Calculated properties

Compound, Symmetry, Method, Calculated band gap [eV]
orthorhombic InAlPSb, Pmm2, HSEsol, 0.9